Computed values

Ga at the Σ13 (320)[001] symmetric tilt grain boundary in fcc Cu, one solute atom per 0.69 nm² | r2SCAN meta-GGA (remark: this method missed its lab check) | minimum segregation energy over all sites, relative to a substitutional site in bulk Cu (negative if bound): -0.20 eV